orthorhombic WCr [Imma]; DFT (r2SCAN); density of states at the Fermi level 0.31 per eV per atom
monoclinic PdRh<sub>2</sub>Te<sub>4</sub> [C2/m]; DFT (r2SCAN); density of states at the Fermi level 0.46 per eV per atom